DFT results

At the HSE06 ΔSCF on r2SCAN geometries level, an O atom (of a hydroxyl; neighbours In at 2.20 Å (which has 6 O), In at 2.23 Å (6 O), In at 2.27 Å (5 O); H at 0.999 Å; 1.0 Å from the defect) at interstitial H (charge +1; as a hydroxyl; nearest metals In at 2.6 Å, In at 2.6 Å, In at 2.7 Å, Ga at 2.8 Å and Ga at 2.9 Å) in amorphous In-Ga-Zn oxide (In:Ga:Zn = 3:1:2) (remark: a learned potential made the glass; without the cell's charged background, about 0.2 eV higher per unit of positive charge) shows a XPS chemical shift ΔE_b of the O 1s level relative to its mean in the defect-free film of 1.35 eV.
According to HSE06 ΔSCF on r2SCAN geometries, a substitutional Ir impurity at the Al site in corundum (alumina) (charge 0, atom: O with 3 Al at 1.84 to 2.02 Å and 1 Ir at 2.04 Å, 2.0 Å from the defect) (remark: such values missed their lab check) has a change in oxygen 1s binding energy from its perfect-crystal value of 0.24 eV.
According to r2SCAN ΔSCF on r2SCAN+rVV10 geometries, an O atom (bonded to Mo) of intact adsorbed MoO2Cl2 on bare amorphous InGaZnO4 (coverage 0.86 per nm²) (remark: not checked against measurements; one small patch, and a learned potential made the glass; partly dissociated, with a bond stretched by over 18%; at best metastable, as a reacted form is lower; less sure, as electrons probably drifted into a level that the hole pulls down) has an O 1s binding energy shift relative to O bonded to Mo in gas-phase MoO2Cl2 of -1.13 eV and a core-hole screening part of the O 1s CLS relative to O bonded to Mo in an isolated MoO2Cl2 molecule of -1.51 eV.
According to HSE06 ΔSCF, an O atom (bonded to 2 Si at 1.62 to 1.70 Å with an angle of 165°; 1.7 Å from the defect's centre; 0.1 Å into the Si from the interface) at a Si dangling bond (backed by two Si and one O) (charge -1; 0.3 Å into the Si from the interface) in a stack of Si(001) with an overlayer of HfO2 (remark: atoms' shifts narrowly missed their lab check; one small model of the interface) has an O 1s core-level shift (CLS) referenced to the same atom in the defect-free cell of -0.92 eV.
According to r2SCAN ΔSCF on HSE06 geometries, an O atom (bonded to 2 Si at 1.62 to 1.66 Å with an angle of 121°; 3.3 Å from the defect's centre; 1.8 Å into the Si from the interface) at a Si dangling bond (backed by three Si, a model of the Pb1 centre) (charge +1; 1.4 Å into the Si from the interface) in a stack of Si4O5N2 on Si(001) (remark: atoms' shifts narrowly missed their lab check; one small model of the interface; includes this model's interface dipole) has a core-level shift (CLS) of O 1s from its mean binding energy inside the pristine (defect-free) amorphous Si4O5N2 of -0.98 eV.
At the r2SCAN ΔSCF on HSE06 geometries level, an O atom (bonded to 4 Zr at 2.02 to 2.82 Å; 5.7 Å into the amorphous ZrO2 from the interface) in a stack of amorphous ZrO2 on an amorphous Al2O3 substrate (remark: atoms' shifts narrowly missed their lab check; one small model of the interface) shows an O 1s chemical shift from the average binding energy in the bulk-like region of the amorphous ZrO2 of -0.26 eV.
At the r2SCAN ΔSCF on HSE06 geometries level, an O atom (bonded to 3 Si at 1.81 to 1.85 Å; 4.5 Å from the defect's centre; 0.5 Å into the amorphous SiO2 from the interface) at an O vacancy (charge +1; spin moment 1 μB; 0.6 Å into the amorphous SiO2 from the interface) in a stack of SiO2/4H-SiC(11-20) (remark: atoms' shifts narrowly missed their lab check; one small model of the interface; the mean of any spin-split line) shows an O 1s core-level shift (CLS) referenced to the same atom in the defect-free cell of 2.16 eV.
According to PBEsol ΔSCF on r2SCAN geometries, an interstitial O atom complexed with a Zn substitutional in diamond cubic silicon (charge 0, atom: O with 2 Si at 1.73 Å and 1 Zn at 2.05 Å, part of the defect) (remark: such values missed their lab check; one k-point can split like atoms by about 0.3 eV) has an O 1s core-level binding energy shift relative to interstitial O in charge state 0 of 0.63 eV.
According to r2SCAN ΔSCF, In on Ga's site next to a vacancy of O in β-Ga2O3 [C2/m] (charge 0, on the O site with 3 Ga at 1.84 to 1.94 Å and the Ga site with 4 O at 1.84 to 1.87 Å, atom: O with 2 Ga at 1.90 to 1.91 Å and 1 In at 2.08 Å, 2.1 Å from the defect) (remark: such values missed their lab check) has an O 1s core-level shift relative to the same site in the perfect crystal of -0.71 eV, an O 1s core-level shift with respect to the site-averaged pristine bulk value of -0.93 eV, an O 1s BE shift due to initial-state effects, relative to the same lattice site in the pristine bulk of -0.51 eV and a final-state contribution to the O 1s core-level shift relative to the same site in the perfect crystal of -0.20 eV.
According to HSE06 ΔSCF, an O atom (bonded to 1 H at 1.00 Å and 2 Si at 1.74 Å; bonded to the added H; 2.6 Å into the amorphous SiO2 from the interface) at interstitial H (charge +1; 3.0 Å into the amorphous SiO2 from the interface) in a stack of SiO2 on Si(110) (remark: atoms' shifts narrowly missed their lab check; one small model of the interface) has an O 1s core-level shift (CLS) referenced to the same atom in the defect-free cell of 3.63 eV.
At the r2SCAN ΔSCF level, an O atom (bonded to 2 Hf at 2.00 Å and 1 Ti at 2.04 Å; 2.9 Å from the defect's centre; 2.0 Å into the amorphous HfO2 from the electrode's outer plane) at O on N's site (in the electrode's outer plane) in a stack of amorphous HfO2 between TiN(001) electrodes (remark: atoms' shifts narrowly missed their lab check; one small model of the interface; the stack has a lower, rebuilt form) shows an O 1s core-level shift (CLS) referenced to the same atom in the defect-free cell of 0.08 eV.
At the PBEsol ΔSCF on r2SCAN geometries level, a substitutional O impurity at the C site complexed with a substitutional O impurity at the C site in 4H-silicon carbide (4H polytype, charge 0, on the C site with 4 Si at 1.88 to 1.90 Å, atom: O with 3 Si at 1.78 to 1.88 Å, part of the defect) (remark: such values missed their lab check) shows an O 1s core-level shift with respect to O_C in the +2 charge state of -1.22 eV.